(001) facet of SnF4, reaction Sn* + PMe3(g) → Sn(PMe3)* at a top Sn atom (originally bonded to 6 F), 1.65 nm² surface cell | ωB97M-V//r2SCAN+rVV10 (remark: not checked against measurements; a state may be metastable) | ΔE of ligand uptake -2.42 eV
clean CuO(111), reaction Cu* + Hacac(g) → Cu(acac)* + H* (on O) at a top Cu atom (originally bonded to 3 O), 1.39 nm² surface cell | r2SCAN+rVV10 (remark: not checked against measurements; r2SCAN+rVV10 distorts this crystal's cell) | ΔE of ligand uptake -2.32 eV
β-ZrF4(100) slab with one ZrF4 unit added, reaction Zr(C2H5)* + F* + C2H6(g) → Zr(C2H5)2* + HF(g) at the added Zr atom (originally bonded to 6 F), 1.54 nm² surface cell | ωB97M-V//r2SCAN+rVV10 (remark: not checked against measurements) | ΔE of ligand uptake 2.27 eV
(0001) surface of ruthenium with one adatom, reaction Ru* + CO(g) → Ru(CO)* at the added Ru atom (originally bonded to 3 Ru), 1.57 nm² surface cell | RPBE//r2SCAN+rVV10 (remark: not checked against measurements; its electronic state is in doubt) | ΔE of ligand uptake -1.40 eV
am-Al2O3 with 7.2 F per nm² of surface, reaction Al* + F* + SiI4(g) → AlI* + SiFI3(g) at a top Al atom (originally bonded to 2 O and 2 F), 1.11 nm² surface cell | r2SCAN+rVV10 (remark: not checked against measurements; one patch of a glass that a learned potential made; the surface is metastable, as it has a lower form) | ΔE of ligand uptake -0.20 eV
HfF4(100) with one added HfF4 unit, reaction Hf* + F* + H(Me2amd)(g) → Hf(Me2amd)* + HF(g) (Me2amd = N,N'-dimethylacetamidinate) at the added Hf atom (originally bonded to 6 F), 1.52 nm² cell | rev-vdW-DF2//r2SCAN+rVV10 (remark: not checked against measurements) | ΔE of ligand uptake -0.51 eV
a-SiO2 with 1.4 free OH/nm², reaction Si* + H(Me2amd)(g) → Si(Me2amd)* + H* (on O) (Me2amd = N,N'-dimethylacetamidinate) at a top Si atom (originally bonded to 4 O), 1.45 nm² surface cell | r2SCAN+rVV10 (remark: not checked against measurements; a state may be metastable; one patch of a glass that a learned potential made; the site is in a strained three-membered ring; the surface is metastable, as it has a lower form) | ΔE of ligand uptake -1.63 eV
β-ZrF4(100) surface, reaction Zr* + TMEDA(g) → Zr(TMEDA)* (TMEDA = tetramethylethylenediamine) at a top Zr atom (originally bonded to 6 F), 1.54 nm² surface cell | rev-vdW-DF2//r2SCAN+rVV10 (remark: not checked against measurements) | ΔE of ligand uptake -1.67 eV
bare Cr2O3(01-12), reaction Cr* + Hacac(g) → Cr(acac)* + H* (on O) at a top Cr atom (originally bonded to 5 O), 1.32 nm² cell | r2SCAN+rVV10 (remark: not checked against measurements) | ΔE of ligand uptake -2.68 eV
(010) facet of YF3, reaction YCl* + F* + SiCl4(g) → YCl2* + SiFCl3(g) at a top Y atom (originally bonded to 8 F), 1.66 nm² surface cell | rev-vdW-DF2//r2SCAN+rVV10 (remark: not checked against measurements) | ΔE of ligand uptake -0.32 eV
fluorinated β-Ga2O3(010), with 11.6 F per nm², reaction Ga(acac)2* + F* + Sn(acac)2(g) → Ga(acac)3* + SnF(acac)(g) at a top Ga atom (originally bonded to 3 F and 2 O), 1.37 nm² cell | rev-vdW-DF2//r2SCAN+rVV10 (remark: not checked against measurements; a state may be metastable; crowded by its periodic images; the surface is metastable, as it has a lower form) | ΔE of ligand uptake 0.48 eV
fluorinated (-111) surface of monoclinic HfO2 with 18.3 F atoms per nm², reaction Hf(OCH3)* + F* + Si(CH3)3(OCH3)(g) → Hf(OCH3)2* + SiF(CH3)3(g) at a top Hf atom (originally bonded to already come out onto the surface, 6.3 Å from its site, and has 6 F), after surface restructuring, in a cell of 1.31 nm² | rev-vdW-DF2//r2SCAN+rVV10 (remark: not checked against measurements; includes a rearrangement of the surface; the surface has many rebuilt forms, and lower ones may exist; the surface is metastable, as it has a lower form) | ΔE of ligand uptake -0.30 eV
alpha-AlF3 (01-12) slab with one surplus AlF3 formula unit on the surface, reaction Al(NMe2)* + F* + HNMe2(g) → Al(NMe2)2* + HF(g) at the added Al atom (originally bonded to 5 F), 1.92 nm² surface cell | rev-vdW-DF2//r2SCAN+rVV10 (remark: not checked against measurements) | ΔE of ligand uptake 0.80 eV
chlorinated monoclinic HfO2(-111), with 9.2 Cl per nm², reaction Hf* + CH3CN(g) → Hf(CH3CN)* at a top Hf atom (originally bonded to 4 O and 3 Cl), 1.31 nm² cell | HSE06-D3(BJ)//r2SCAN+rVV10 (remark: not checked against measurements; includes the strain of a crowded layer; may include a rearrangement of the surface) | ΔE of ligand uptake -1.14 eV
(01-12) facet of InF3, reaction In(acac)* + F* + Hacac(g) → In(acac)2* + HF(g) at a top In atom (originally bonded to 6 F), 1.17 nm² surface cell | RPBE//r2SCAN+rVV10 (remark: not checked against measurements; a state may be metastable; crowded by its periodic images) | ΔE of ligand uptake 1.22 eV
amorphous GaF3 (a-GaF3), reaction Ga(CH3)* + F* + CH4(g) → Ga(CH3)2* + HF(g) at a top Ga atom (originally bonded to 5 F), 1.39 nm² surface cell | rev-vdW-DF2//r2SCAN+rVV10 (remark: not checked against measurements; a state may be metastable; one site of one small amorphous model) | ΔE of ligand uptake 1.76 eV
clean NiO(100), reaction Ni* + CH3COOH(g) → Ni(CH3COO)* + H* (on O) at a top Ni atom (originally bonded to 5 O), 1.38 nm² surface cell | r2SCAN+rVV10 (remark: not checked against measurements) | ΔE of ligand uptake -1.45 eV
clean rutile SnO2(110) surface, reaction Sn* + Hacnac(g) → Sn(acnac)* + H* (on O) (acnac = 4-iminopent-2-en-2-olate) at a top Sn atom (originally bonded to 5 O), 1.29 nm² surface cell | rev-vdW-DF2//r2SCAN+rVV10 (remark: not checked against measurements; sensitive to the slab's thickness) | ΔE of ligand uptake -2.51 eV
(0001) facet of LaF3, reaction La* + F* + Hhfac(g) → La(hfac)* + HF(g) at a top La atom (originally bonded to 9 F), 1.33 nm² surface cell | RPBE//r2SCAN+rVV10 (remark: not checked against measurements) | ΔE of ligand uptake 0.60 eV
clean bixbyite Y2O3(111), reaction Y(hfac)2* + Hhfac(g) → Y(hfac)3* + H* (on O) at a top Y atom (originally bonded to 5 O), 1.94 nm² surface cell | ωB97M-V//r2SCAN+rVV10 (remark: not checked against measurements; a state may be metastable) | ΔE of ligand uptake -2.74 eV
(10-10) surface of fluorinated wurtzite-type ZnO, 11.9 F atoms/nm², reaction Zn(OCH3)* + F* + Si(CH3)3(OCH3)(g) → Zn(OCH3)2* + SiF(CH3)3(g) at a top Zn atom (originally bonded to 4 F and 1 O), 1.34 nm² surface cell | r2SCAN+rVV10 (remark: not checked against measurements; the surface is metastable, as it has a lower form) | ΔE of ligand uptake -0.48 eV
(10-14) facet of MgCl2, reaction Mg* + Cl* + H2O(g) → Mg(OH)* + HCl(g) at a top Mg atom (originally bonded to 5 Cl), 1.56 nm² surface cell | HSE06-D3(BJ)//r2SCAN+rVV10 (remark: not checked against measurements) | ΔE of ligand uptake 0.13 eV
fluorinated bixbyite In2O3(111), F areal density 3.4 × 10¹⁴ cm⁻², reaction In(OCH3)2* + F* + Si(CH3)3(OCH3)(g) → In(OCH3)3* + SiF(CH3)3(g) at a top In atom (originally bonded to 3 O and 3 F), 1.78 nm² surface cell | r2SCAN+rVV10 (remark: not checked against measurements) | ΔE of ligand uptake -0.36 eV
ScF3(100) at its fivefold site, reaction Sc* + F* + HNMe2(g) → Sc(NMe2)* + HF(g) at a top Sc atom (originally bonded to 5 F), 1.62 nm² cell | ωB97M-V//r2SCAN+rVV10 (remark: not checked against measurements; a state may be metastable) | ΔE of ligand uptake 1.05 eV
fluorinated monoclinic ZrO2(-111), with 18.0 F per nm², reaction Zr* + THF(g) → Zr(THF)* at a top Zr atom (originally bonded to already come out onto the surface, 6.4 Å from its site, and has 6 F), in a rebuilt form of the surface, 1.33 nm² cell | rev-vdW-DF2//r2SCAN+rVV10 (remark: not checked against measurements; includes a rearrangement of the surface; the surface has many rebuilt forms, and lower ones may exist; the surface is metastable, as it has a lower form) | ΔE of ligand uptake -1.36 eV
(111) facet of SrF2, reaction Sr(CH3)* + F* + Al(CH3)3(g) → Sr(CH3)2* + AlF(CH3)2(g) at a top Sr atom (originally bonded to 7 F), 1.29 nm² surface cell | RPBE//r2SCAN+rVV10 (remark: not checked against measurements) | ΔE of ligand uptake 1.19 eV
bare rutile TiO2(110), reaction Ti* + H(Me2amd)(g) → Ti(Me2amd)* + H* (on O) (Me2amd = N,N'-dimethylacetamidinate) at a top Ti atom (originally bonded to 5 O), 1.15 nm² cell | HSE06-D3(BJ)//r2SCAN+rVV10 (remark: not checked against measurements; sensitive to the slab's thickness) | ΔE of ligand uptake -2.39 eV
(111) facet of CaF2, reaction Ca(CH3)* + F* + CH4(g) → Ca(CH3)2* + HF(g) at a top Ca atom (originally bonded to 7 F), 1.52 nm² surface cell | ωB97M-V//r2SCAN+rVV10 (remark: not checked against measurements) | ΔE of ligand uptake 3.15 eV
(10-14) facet of NiCl2, reaction Ni* + N2H4(g) → Ni(N2H4)* at a top Ni atom (originally bonded to 5 Cl), 1.44 nm² surface cell | r2SCAN+rVV10 (remark: not checked against measurements) | ΔE of ligand uptake -1.43 eV
(100) facet of LiF, reaction Li* + F* + CH3OH(g) → Li(OCH3)* + HF(g) at a top Li atom (originally bonded to 5 F), 1.18 nm² surface cell | rev-vdW-DF2//r2SCAN+rVV10 (remark: not checked against measurements) | ΔE of ligand uptake 1.02 eV